First-principles data

Task: estimate the r2SCAN result for HfZrCu3 (space group Cmcm).
Answer: hafnium electric field gradient (Vzz) -4.78 ×10²¹ V/m², ηQ(Hf) 0.70, size of the Hf NMR quadrupolar coupling CQ 389 MHz, max. NQR freq. (Hf) 79.1 MHz, zirconium electric field gradient (Vzz) 2.97 ×10²¹ V/m² and ηQ(Zr) 0.33

Q: What does r2SCAN give for MgAg4Ga4 (space group C2/m)?
A: The magnesium electric field gradient (Vzz) is 0.85 ×10²¹ V/m², the ηQ(Mg) is 0.05, the size of the Mg NMR quadrupolar coupling CQ is 4.09 MHz and the max. NQR freq. (Mg) is 1.23 MHz.

Q: What does r2SCAN give for Sr3Zn4Al4 (space group I-43m)?
A: The strontium electric field gradient (Vzz) is -6.73 ×10²¹ V/m², the ηQ(Sr) is 0.00, the size of the Sr NMR quadrupolar coupling CQ is 49.6 MHz, the max. NQR freq. (Sr) is 8.27 MHz, the zinc electric field gradient (Vzz) is -1.68 ×10²¹ V/m² and the ηQ(Zn) is 0.00.

Q: What does r2SCAN give for Hf6MnFe5 (space group Immm)?
A: The manganese electric field gradient (Vzz) is -0.51 ×10²¹ V/m², the ηQ(Mn) is 0.19, the size of the Mn NMR quadrupolar coupling CQ is 4.05 MHz and the max. NQR freq. (Mn) is 1.21 MHz.

Task: estimate the r2SCAN result for Nb3Sb(PO4)6 (space group R3).
Answer: antimony electric field gradient (Vzz) -3.92 ×10²¹ V/m², ηQ(Sb) 0.00, size of the Sb NMR quadrupolar coupling CQ 51.4 MHz and max. NQR freq. (Sb) 15.4 MHz

Q: What does r2SCAN give for Fr3InGa8 (space group I-4m2)?
A: The indium electric field gradient (Vzz) is -2.93 ×10²¹ V/m², the ηQ(In) is 0.00, the size of the In NMR quadrupolar coupling CQ is 54.6 MHz and the max. NQR freq. (In) is 9.11 MHz.

Q: What does r2SCAN give for MnPd3Ga (space group C2/c)?
A: The manganese electric field gradient (Vzz) is -1.30 ×10²¹ V/m², the ηQ(Mn) is 0.31, the size of the Mn NMR quadrupolar coupling CQ is 10.3 MHz, the max. NQR freq. (Mn) is 3.05 MHz, the gallium electric field gradient (Vzz) is -2.03 ×10²¹ V/m² and the ηQ(Ga) is 0.44.

Q: What does r2SCAN give for Mg5Rh6Al (space group Immm)?
A: The aluminum electric field gradient (Vzz) is 0.20 ×10²¹ V/m², the ηQ(Al) is 0.36, the size of the Al NMR quadrupolar coupling CQ is 0.702 MHz and the max. NQR freq. (Al) is 0.206 MHz.